First-principles data

Cd4ZnSe2Te3 (Imm2), (010) facet, 8.8 Å slab
functional: HSE06
computed smallest direct gap: 2.059 eV

Ti2Ge (titanium germanide) (I4/mcm), Ge-site In (InGe), 1-in-8 replacement
functional: PBEsol+DMFT
largest lasting moment of a d shell in the paramagnet: 0.124 μB
largest instantaneous moment of a d shell: 1.660 μB